DFT results

## ordered Hf₀.₅Zr₀.₅O₂ [#7], magnesium-for-hafnium substitution adjacent to a strontium-for-hafnium substitution, polar orthorhombic phase, Hf and Zr in alternate (001) planes, charge 0, atom: Sr with 8 O at 2.37 to 3.01 Å, part of the defect
HSE06 ΔSCF on r²SCAN geometries results
remark: such values missed their lab check, which had only other elements
Sr 3d binding energy minus that of strontium substituting for hafnium in charge state -2: 1.96 eV